Within r2SCAN+rVV10, AlTiO3 (R-3) is found to have an E_form of -3.24 eV per atom.

MnCoNiIn (F-43m) was studied in HSE06, where its E_form equals -0.26 eV per atom.

ordered Zn0.4Cd0.6S0.4Te0.6 (Imm2) was studied in PBEsol+D3, where its E_form equals -0.43 eV per atom.

WSiC2 (R3m) was studied in HSE06 (remark: doubtful: it includes the strain energy of another functional's geometry), where its E_form equals 0.36 eV per atom.

Bi3SbIn4O12 (Pm) was studied in PBEsol, where its E_form equals -1.41 eV per atom.

Within PET-OMat-S (machine-learned potential), Al2GaB2Sb5 (R3m) is found to have an E_form of 0.23 eV per atom.

TaRb3Se2Po2 (Fmm2) was studied in PBEsol, where its E_form equals -0.79 eV per atom.

Within PBEsol, In2ZnNb (P4/mmm) is found to have an E_form of 0.05 eV per atom.

Within PBEsol, LiK2Sb (R3m) is found to have an E_form of -0.44 eV per atom.

ScTiAu2 (Pmma) was studied in PBEsol, where its E_form equals -0.59 eV per atom.

K4SiGeAs4 (I222) was studied in LDA, where its E_form equals -0.45 eV per atom.

Within MACE-MPA-0 (machine-learned potential), SnRbAs (R3m) is found to have an E_form of -0.38 eV per atom.

GaAl3As3Sb (Amm2) was studied in r2SCAN, where its E_form equals -0.46 eV per atom.

ordered Cs0.75Rb0.25HSe (P1) was studied in HSE06, where its E_form equals -0.79 eV per atom.

Within rev-vdW-DF2, Sn2Cu (Pnnm) (remark: doubtful: it includes the strain energy of another functional's geometry) is found to have an E_form of 0.12 eV per atom.

Within HSE06, Cu2SiTe3 (Imm2) is found to have an E_form of -0.19 eV per atom.

Sc3Se2S (Cmcm) was studied in vdW-DF-C09, where its E_form equals -1.92 eV per atom.

ScAgS2 (P-4m2) was studied in LDA (remark: doubtful: it includes the strain energy of another functional's geometry), where its E_form equals -1.15 eV per atom.

Ti3Mn3IrRh2Sn3 (Imm2) was studied in r2SCAN+rVV10, where its E_form equals -0.45 eV per atom.

Within PBEsol, lithium aluminum disulfide (R-3m) is found to have an E_form of -1.10 eV per atom.

Re3S3SeTe2 (Cm) was studied in r2SCAN (remark: doubtful: it includes the strain energy of another functional's geometry), where its E_form equals -0.21 eV per atom.

Within vdW-DF-cx, ordered W0.75Mo0.25S0.5Se1.5 (Pmm2) (remark: doubtful: it includes the strain energy of another functional's geometry) is found to have an E_form of -0.69 eV per atom.

GaB4P4Sb (Imm2) was studied in LDA (remark: doubtful: it includes the strain energy of another functional's geometry), where its E_form equals -0.10 eV per atom.

Al3PN2 (P3m1) was studied in r2SCAN, where its E_form equals -0.99 eV per atom.